RPBE predicts that a single Al adatom at an A step (with a square microfacet) of Ni(111) (remark: the same calculation in r2SCAN+rVV10 missed its lab check on metal adatoms) has an adsorption energy at the step's foot, from the free atom (negative if bound) of -4.357 eV. DD-PBE0 on HSE06 geometries predicts that platinum replacing aluminum in wurtzite AlN in P63mc, #186 (charge state -1, S = 1, approximately Cs symmetry) has a net spin on all the Al atoms of 0.10 electrons, a net spin on all the N atoms of 0.75 electrons and a net spin on all the Pt atoms of 1.15 electrons. r²SCAN+rVV10 on rev-vdW-DF2 geometries predicts that an ordered monolayer of the silanetriol C11H27NO3Si (O-H* + R-Si(OH)3 → O-Si(OH)2R* + H2O, R = 11-aminoundecyl) on β-Si3N4(0001) substrate with 6.0 OH sites/nm² and 6.0 NH sites/nm² (2 molecules per square nanometre, with 1 in the computational cell) (remark: not checked against measurements; the silanes aren't cross-linked; the uncoated surface has a lower, rebuilt form) has a reaction energy per molecule (from the uncoated surface and the gas, negative if favourable) of -1.62 eV. PBE0-D3(BJ) on r²SCAN+rVV10 geometries gives the reaction Si-Si + CH3OH → Si-OCH3 + H-Si of one molecule with one Si-Si bond in hydrogenated amorphous silicon carbide (SiC:H) with 42% H (modelled as Si40C44H60) (at one 2.47 Å bond picked as typical, with the attacked Si bonded to 3 C and 1 Si, and the leaving Si to 3 C and 1 Si at angles of 101°, 110° and 119° to the bond) (remark: the glass is a bond-switching model) a calculated gap of the cell at Γ (before the molecule comes) of 4.67 eV, a calculated gap of the cell at Γ (with the molecule beside it, before it reacts) of 4.72 eV, a calculated gap of the cell at Γ (at the transition state) of 4.32 eV and a calculated gap of the cell at Γ (in the product) of 4.76 eV. rev-vdW-DF2 predicts that the transition state for diffusion of O into the Ni-terminated δ-Ni2Si(100) surface (axes b < a < c, 1.9 O atoms/nm², between its most stable site up to 2.15 Å deep and that 2.15 to 4.3 Å deep) has a vibrational frequency of O in the fixed host (lower of two modes across the path) of 480 cm⁻¹ and a vibrational frequency of O in the fixed host (higher of two modes across the path) of 715 cm⁻¹. r²SCAN gives beryllium replacing aluminum in alpha-Al2O3 (charge 0, C1 but nearly C3 symmetry, local vibrational mode: the only one) (remark: may lie within the host's longitudinal optical band) a share of the mode's kinetic energy (on the defect's Be) of 0.51, a share of the mode's kinetic energy (on an O 1.59 Å from the defect's Be) of 0.13, a share of the mode's kinetic energy (on an O 1.61 Å from the defect's Be, the higher in share of 2 such) of 0.04, a share of the mode's kinetic energy (on an O 1.61 Å from the defect's Be, the lower in share of 2 such) of 0.03 and an angle of the motion from the c axis (for the defect's Be) of 87 degrees. r²SCAN on HSE06 geometries gives Zr on Hf's site next to Zr on Hf's site in monoclinic HfO2 in P21/c (charge -1, spin 1/2, about C1 symmetry, nucleus: Zr with 7 O at 2.10 to 2.27 Å, part of the defect, 3.29 Å from the atom with the most spin) (remark: not checked against measurements) a quadrupole coupling eQVzz/h of ⁹¹Zr of -17.3 MHz. LC-ωPBE-D3(BJ)/SMD//B3LYP-D4 gives the aqueous-phase reaction of F⁻ with Si(SiH3)F2-SiH3 (Si cluster model) that breaks the Si-Si bond (associative attack at 1 molar etchant, with 6 more water molecules included explicitly) (remark: this method missed its lab check) a Gibbs energy of the reactant complex relative to the separated reactants (25 °C) of 10.5 kJ/mol, a Gibbs energy of the first transition state relative to the separated reactants (Si-F forms and Si-O forms, 25 °C) of 47.5 kJ/mol, a Gibbs energy of the first intermediate relative to the separated reactants (adduct, 25 °C) of 18.8 kJ/mol, a Gibbs energy of the second transition state relative to the separated reactants (Si-Si breaks, 25 °C) of 67.5 kJ/mol, a Gibbs energy of the second intermediate relative to the separated reactants (with the bond broken and a new group on the center, 25 °C) of 48.2 kJ/mol and a Gibbs energy of the third transition state relative to the separated reactants (H transfer, 25 °C) of 46.7 kJ/mol. ωB97M-V/SMD//B3LYP-D4 with no outer waters predicts that the displacement of 3 H2O from [La(C2H3O2)(H2O)8]²⁺(aq) by C2H3O2⁻(aq) to form [La(C2H3O2)2(H2O)5]⁺(aq) (ligand, in any protonation state: acetate) (remark: this method missed its lab check; the method's mean absolute error on like measurements is 9.3 log units) has a log10 of the binding constant at 25 °C of 7.2 and a standard Gibbs energy of reaction at 25 °C of -41.2 kJ/mol. harmonic transition-state theory on optB88-vdW//rev-vdW-DF2 gives CHNH2* → NH2* + CH* on the Sc/Si-terminated ScSi(010) surface (lattice parameters c < a < b) (remark: the same calculation in rev-vdW-DF2 missed its lab check on barriers) a log10 of the forward rate constant in s⁻¹ (200 °C) of 8.4, a log10 of the forward rate constant in s⁻¹ (300 °C) of 9.3, a log10 of the forward rate constant in s⁻¹ (400 °C) of 9.9 and a log10 of the backward rate constant in s⁻¹ (300 °C, per site at unit coverages) of -5.1. r²SCAN+rVV10 predicts that one HF molecule on free-standing monolayer 1H-MoS2 with a vacancy of one Mo and three of its S neighbours (cut from the upper face) (remark: r2SCAN+rVV10 missed its lab check on the few such cases measured; the defect has reconstructed, with an atom moved to another site; the molecule can also react with the sheet) has an adsorption energy (in its physisorption well on the upper side, negative if bound) of -0.230 eV. r²SCAN predicts that an In atom (bonded to 5 O; 3.81 Å from the defect) at an O vacancy holding one H (charge +1; as H on metal; the missing O was bonded to 2 Ga and 1 Zn; nearest metals Ga at 1.7 Å, Zn at 2.2 Å, Ga at 2.9 Å, Ga at 3.0 Å and Zn at 3.3 Å) in amorphous multicomponent oxide with In, Ga and Zn cations in a mole ratio of 1:2:1 (remark: not checked against measurements; a learned potential made the glass; includes a lasting rearrangement of the glass; without the cell's charged background, about 0.2 eV higher per unit of positive charge; with the core hole its sign may differ) has an initial-state In 1s binding-energy shift (relative to its element's mean in the defect-free film) of -0.05 eV and an initial-state In 1s binding-energy shift (relative to the same atom without the defect) of -0.13 eV.